Q: What does r2SCAN give for Li3SrP2 (C2/m)?
A: The average atomic basin volume of lithium from Bader analysis is 3.7 Å^3, the average atomic basin volume of strontium from Bader analysis is 19.7 Å^3 and the average atomic basin volume of phosphorus from Bader analysis is 39.5 Å^3.